Calculated properties

formula  space group  case  theory  remark  result
amorphous In-Ga-Zn oxide (In:Ga:Zn = 10:1:1)  -  Ga atom (bonded to 4 O; 3.92 Å from the defect) at an O vacancy (charge +2; the missing O was bonded to 3 In; nearest metals In at 2.3 Å, In at 2.5 Å, In at 3.0 Å, In at 3.2 Å and In at 3.5 Å)  DFT-r2SCAN  such values missed their lab check; a learned potential made the glass; the sign means little, as η is near 1  quadrupole coupling C_Q of ⁷¹Ga 11.3 MHz; field-gradient asymmetry η 1
metal-ferroelectric-metal stack of (001)-oriented P4mm BaTiO₃ and Au(001) electrodes at zero bias  -  16 cation planes thick, ending in TiO2 below and BaO above, fcc Au strained to fit the film, abrupt single-domain model, polarized toward the top interface  r²SCAN+rVV10  not checked against measurements; sensitive to the k-mesh; a band edge is near the Fermi level in r2SCAN+rVV10, so carriers may spill into the film  electric displacement field in the film's middle 35.6 μC/cm²
RuH/RuSi(110) (CsCl-type, Ru/Si-terminated)  -  -  r²SCAN+rVV10//rev-vdW-DF2  the same calculation in rev-vdW-DF2 missed its lab check  formation energy (against Ru(s) and H2(g)) 1.30 eV
the reaction C2H5* + O* → C2H4* + OH* on Mo(111)  -  -  rev-vdW-DF2  this method missed its lab check  activation barrier from the separately adsorbed reactants 0.96 eV
V_O in amorphous In-Ga-O (In:Ga = 1:1 at. ratio)  -  180-atom sample no. 3, Fermi level at the conduction band minimum, against ½O2  DD-PBE0  a learned potential made the glass; not checked against measurements  formation energy at the most stable site (charge 0) 2.54 eV
crystalline Si₃Ge (P-4m2) with 7.5×10²⁰ cm⁻³ of In impurities at 2.08% Si-site occupancy  -  ordered alloy, periodic array of neutral dopants, site beside 2 Si and 2 Ge, at the undoped r2SCAN lattice, site symmetry mm2  DFT-r2SCAN  not checked against measurements; another form is close in energy, and other methods may prefer it  change from spin-orbit coupling in the Fermi level's depth in the band (undoped host with as many holes in rigid bands) 0.036 eV
gaseous Ir(C2H4)  -  name: (ethylene)iridium  binary-encounter-Bethe (BEB) theory on Hartree-Fock orbitals with an ωB97M-V threshold  not checked against measurements; Hartree-Fock's electronic state may differ from DFT's  total electron-impact ionization cross section at 8 eV 0.0785 Å²; total electron-impact ionization cross section at 10 eV 0.466 Å²; total electron-impact ionization cross section at 12 eV 1.34 Å²; total electron-impact ionization cross section at 15 eV 3.01 Å²; total electron-impact ionization cross section at 20 eV 5.60 Å²; total electron-impact ionization cross section at 30 eV 9.02 Å²
cubic copper  No. 225  pair of substitutional Mo and Cl atoms on the Cu sublattice, 108-site supercell  RPBE on rescaled r²SCAN geometries  not checked against measurements; only an order of magnitude, with no vibrational entropy  log10 of the equilibrium pairing constant (the pairs' concentration over the product of the lone atoms', all per host atom, in dilute solution at 100 °C) 3.0; log10 of the equilibrium pairing constant (the pairs' concentration over the product of the lone atoms', all per host atom, in dilute solution at 400 °C) 2.4
rhombohedral aluminum fluoride  -  Taᵢ center, with the pure elements as reservoirs  DFT-HSE06  a lower state may be missing; a hybrid suits this metal reservoir poorly; not checked against measurements  formation energy with Fermi level at valence band top (charge 0) 9.87 eV; formation energy with Fermi level at valence band top (charge -1) 19.00 eV; formation energy with Fermi level at valence band top (charge -2) 28.25 eV
amorphous indium gallium oxide with In:Ga = 1:5  -  -  DFT-r2SCAN  a learned potential made the glass  electronic dielectric constant 3.67; density 5.50 g/cm³
non-crystalline SiO₂ with 4.1 surface OH groups per square nanometer  -  reaction O-H* + Hf(NMe2)4 → O-Hf(NMe2)3* + HNMe2 (Hf(NMe2)4 = tetrakis(dimethylamido)hafnium) at a full inhibitor layer of trimethoxy(phenyl)silane (bound by SiPh(OMe)3 + H* → SiC8H11O2* + CH4O; 2.1 per nm²), 1.45 nm² cell, gas at 10 Pa  transition-state theory on HSE06-D3(BJ)//r²SCAN+rVV10  not checked against measurements; one patch of a glass that a learned potential made; the slab has a lower form; the top may be a constrained point on the way into the layer; with estimated vibrations  Arrhenius activation energy of the reaction from the adsorbed state (250 °C) 0.85 eV; log10 of the rate constant of the reaction from the adsorbed state in s⁻¹ (250 °C) 0.2; log10 of the reverse rate constant in s⁻¹ (250 °C) 3.0; log10 of the reaction probability per collision (250 °C) -11.3
Cl-passivated Si(111)  -  reaction P(SiH3)3(g) + Cl* → P(SiH3)2* + SiH3Cl(g) (exchange with a surface group; the two bonds swap partners) at a surface Si atom, 1.15 nm² cell  transition-state theory on HSE06-D3(BJ)//r²SCAN+rVV10  not checked against measurements  log10 of the rate of crossing the barrier in s⁻¹ (from the gas at 1 Torr, per free site, 400 °C) -21.1; log10 of the rate of crossing the barrier in s⁻¹ (from the gas at 1 Torr, per free site, 600 °C) -16.7; log10 of the rate of crossing the barrier in s⁻¹ (from the gas at 1 Torr, per free site, 800 °C) -13.9; log10 of the rate of crossing the barrier in s⁻¹ (from the gas at 1 Torr, per free site, 1000 °C) -12.0; log10 of the rate constant of crossing the barrier in s⁻¹ (from the adsorbed state, 400 °C) -13.3; log10 of the rate constant of crossing the barrier in s⁻¹ (from the adsorbed state, 600 °C) -8.4
bare Ru(0001)  -  reaction BuSH → SBu* + H* (by S-H scission; BuSH = butanethiol), 1.01 nm² cell, gas at 10 Pa  transition-state theory on r²SCAN+rVV10  this method missed its lab check on sticking probabilities  log10 of the net rate per site in s⁻¹, ignoring competing reactions (150 °C) 4.4; log10 of the net rate per site in s⁻¹, ignoring competing reactions (250 °C) 4.4; log10 of the net rate per site in s⁻¹, ignoring competing reactions (350 °C) 4.3; log10 of the net rate per site in s⁻¹, ignoring competing reactions (450 °C) 4.3
amorphous mixed oxide of indium, gallium and zinc in the atomic proportions 3:2:1  -  O atom (neighbours Ga at 1.82 Å (which has 4 O), In at 2.08 Å (6 O), In at 2.14 Å (6 O)), defect-free, quenched sample 1  HSE06 ΔSCF on r²SCAN geometries  not checked against measurements; a learned potential made the glass  core-level O 1s binding-energy shift (relative to its element's mean in the defect-free film) -0.16 eV
non-crystalline TiO₂ with 4.1 surface OH groups per square nanometer  -  reaction O-[C4H12NSi]* + TiCl4 → O-TiCl3* + [C4H12NSi]Cl* at a full inhibitor layer of bis(dimethylamino)dimethylsilane (bound by SiMe2(NMe2)2 + H* → SiC4H12N* + C2H7N; 2.0 per nm²), less one molecule per cell,, 1.46 nm² cell, gas at 10 Pa  transition-state theory on HSE06-D3(BJ)//r²SCAN+rVV10  not checked against measurements; one patch of a glass that a learned potential made; the product can fall back, so it assumes a further step that takes 1 s; with estimated vibrations  log10 of the net rate per site in s⁻¹, ignoring competing reactions (150 °C) -1.7; log10 of the net rate per site in s⁻¹, ignoring competing reactions (250 °C) -2.4; log10 of the net rate per site in s⁻¹, ignoring competing reactions (350 °C) -4.0
indium antimonide  -  Cl_Sb center  r²SCAN+rVV10 with HSE06 band edges  this method missed its lab check  highest stable charge 2 e; lowest stable charge 0.00 e